r²SCAN on HSE06 geometries run on alpha-quartz O2Si, iridium atom occupying a silicon lattice site, charge -3, spin 1, about C1 symmetry, nucleus: O with 2 Si at 1.58 to 1.68 Å, 3.23 Å from the atom with the most spin (remark: the ground state is unsure) finished: oxygen-17 quadrupole coupling constant (QCC) = -5.04 MHz, site spin magnetisation (Voronoi-cell integration) = 0.022 electrons
r²SCAN on HSE06 geometries run on monoclinic HfO2 (P2_1/c, No. 14), zirconium atom occupying a hafnium lattice site, charge -1, spin 1/2, about C1 symmetry, nucleus: O with 3 Hf at 2.12 to 2.24 Å and 1 Zr at 2.25 Å, 2.25 Å from the atom with the most spin (remark: the sign means little, as η is near 1) finished: oxygen-17 quadrupole coupling constant (QCC) = -0.52 MHz
r²SCAN on HSE06 geometries run on alpha-Al2O3 (R-3c, No. 167), carbon atom occupying an aluminum lattice site next to an oxygen self-interstitial, charge 0, spin 1/2, about C1 symmetry, nucleus: O with 1 C at 1.20 Å, part of the defect, 1.84 Å from the atom with the most spin (remark: this charge is never the stable one) finished: oxygen-17 quadrupole coupling constant (QCC) = 8.17 MHz, site spin magnetisation (Voronoi-cell integration) = 0.244 electrons